Compound  System  Method  Remark  C 1s binding energy shift relative to C bonded to 3 H and C in gas-phase SiH3(NiPr2) [eV]
dried amorphous SiO2, with strained, exposed Si and 1.4 free OH per nm²  C atom (in C6H16NSi; bonded to 3 H and C; one of 4 alike) of reacted SiH3(NiPr2) (split into C6H16NSi (on O) and H (on Si)), coverage 0.69 per nm²  PBEsol ΔSCF on r2SCAN+rVV10 geometries  not checked against measurements; one small patch, and a learned potential made the glass; the surface is metastable, as it has a lower form; other products may be lower  -0.20